[r2SCAN+D3(BJ)] monoclinic TiZr2SSe5 (space group Cm): smallest first-neighbour distance of sulfur = 2.433 Å, maximum first-shell S–neighbour separation r_max = 2.545 Å